DFT results

Crystal; Space group; System; measured; Theory; Remark; Result
nickel nitride (Ni₈N); #225; uniaxial strain ε = +1.5% along [001]; -; PBEsol+DMFT; -; "maximum dynamically screened moment of a d shell in the paramagnetic state 0.566 μ_B; largest equal-time local magnetic moment of any d shell 1.060 μ_B; mass enhancement factor 2.415"
TiZnBi intermetallic; #139; -; -; DFT-r2SCAN; -; formation energy per atom -0.21 eV atom⁻¹
CrFe₂Ni₉ intermetallic; #123; -; -; DFT (LDA); -; net spin moment 0.95 μB per atom
TlAgMnSnCl₆; #146; -; -; MACE-MPA-0 (machine-learned potential); -; "G_VRH 7.34 GPa; Young's modulus E in the Hill approximation 20.33 GPa; elastic constant C11 45.27 GPa; elastic constant C12 26.25 GPa; elastic constant C13 22.43 GPa; elastic constant C33 36.14 GPa"
orthorhombic tridymite (SiO2); C2221; -2% uniaxial strain along [100]; SiO2 (amorphous): electron mass = 0.5 m_e (film, tunnelling effective mass, thermally grown thin oxide, Fowler-Nordheim tunnelling); MS-B86bl; -; effective mass of electrons 0.56 m_0
Co₄Fe intermetallic; #166; -; -; MACE-MPA-0 (machine-learned potential); -; cell volume per atom 11.2 Å³ per atom
copper manganese oxide (Cu₆MnO₈); #225; -; -; MACE-MPA-0 (machine-learned potential); -; cell volume per atom 9.9 Å³ per atom
manganese nickel nitride (Mn₇NiN₂); #123; lattice fixed to that of Mn₇PdN₂; -; BEEF-vdW; doubtful; "DOS within ~0.2 eV of E_F 0.875 states/eV per atom; spin polarization P close to the Fermi level -22.80 %; max. atomic spin moment m_s 3.130 μ_B"
MnIrPt₆ intermetallic; #139; (001) biaxial strain, ε = +1.2%; -; r2SCAN+rVV10; -; net spin moment 0.00 μB per atom
NbP₆O₁₂; #148; (0001) biaxial strain, ε = -1.2%; -; r2SCAN+D3(BJ); -; cell volume per atom 14.0 Å³ per atom
Pb6CdTe7; I4/mmm; -; -; DFT-PBEsol; -; formation energy per atom -0.35 eV atom⁻¹
IrRu7; Fm-3m; -; -; LAK; -; DOS within ~0.2 eV of E_F 0.960 states/eV per atom
InB₄AsPSb₃; #1; -; -; DFT-HSE06; doubtful: it includes the strain energy of another functional's geometry; formation energy per atom 0.30 eV atom⁻¹
Ti₂Cr₂C₃N; #166; -; -; DFT-r2SCAN; -; cell volume per atom 9.0 Å³ per atom
Lu2AsTe; P-6m2; -; -; PET-OMAD-S (machine-learned potential); -; formation energy per atom -1.21 eV atom⁻¹
FePtPd₃Ir₃ intermetallic; #25; magnetic ordering: UUD; -; DFT-PBEsol; -; net spin moment 0.14 μB per atom
Ti3Al; P63/mmc; -1.2% biaxial strain in the (10-10) plane; -; DFT-HSE06; -; "strain energy per atom 2.911 meV atom⁻¹; average in-plane normal stress (+ tensile, − compressive) -2.736 GPa"
hafnium zirconium platinum telluride (HfZrPtTe₆); #156; -; -; DFT-HSE06; -; DOS within ~0.2 eV of E_F 0.153 states/eV per atom
magnesium lanthanum oxide (Mg₃La₂O₆); #160; -; -; GW (G₀W₀@HSE06); -; theoretical electronic band gap 2.78 eV
Zr2SeS; Ama2; -; -; PET-OMat-S (machine-learned potential); -; "transverse sound velocity v_t of the polycrystalline aggregate 1.963 km/s; Debye temperature (elastic) 243.1 K"
Ni₆Al₅Ga intermetallic; #65; -; -; MACE-MPA-0 (machine-learned potential); -; bulk modulus B 169 GPa
uranium cobalt carbide (U₂CoC₂); #139; -; -; DFT-r2SCAN; -; formation energy per atom -0.23 eV atom⁻¹
CuP₂MoSe₆; #5; -; -; PBEsol+DMFT; -; "maximum dynamically screened moment of a d shell in the paramagnetic state 2.699 μ_B; largest equal-time local magnetic moment of any d shell 2.973 μ_B"
Hf2Ti2Cu3; P3m1; -; -; PET-MAD-S 1.6 (machine-learned potential); -; bulk modulus B 116 GPa
CdBiO2F; P21/m; -; -; r2SCAN+D3(BJ); -; harmonic average of the effective mass of holes over crystal directions 1.518 m_0
Cr3Mo5; Im-3m; -; -; SevenNet-l3i5 (machine-learned potential); -; "G_VRH 44.31 GPa; Young's modulus E in the Hill approximation 124.9 GPa; elastic constant C11 291.9 GPa; elastic constant C12 199.7 GPa; elastic constant C44 43.17 GPa; ν_VRH 0.410"
ordered W₀.₅Mo₀.₅S₂; #187; -; -; GFN1-xTB (tight binding); doubtful: it relaxed to a cell whose proportions differ from the given one's by over 8%; "elastic constant C33 86.15 GPa; elastic constant C44 9.74 GPa; ν_VRH 0.278"
Na2NbVS4; P-6m2; -; -; SevenNet-0 (machine-learned potential); -; lowest zone-center optical phonon frequency (negative if imaginary) 48.61 1/cm
Pt₄CoAl₅ intermetallic; #123; +4.5% [001]/[100] shear strain; -; DFT-PBEsol; -; "average nearest-neighbour interatomic distance 2.562 Å; minimum first-shell coordination distance d_min of Pt 2.596 Å; longest Pt–X distance (X = first-shell neighbor) 3.074 Å"
Au₂Sn₃Pb intermetallic; #132; -; -; DFT-HSE06; -; theoretical electronic band gap 0.00 eV
samarium rhodium phosphide (SmRhP); #109; -; -; DFT-r2SCAN; -; theoretical electronic band gap 0.00 eV
tetragonal calcium titanate; -; (001) biaxial strain, ε = -1.5%; -; DFT-PBEsol; -; "strain energy per atom 5.331 meV atom⁻¹; average in-plane normal stress (+ tensile, − compressive) -5.140 GPa"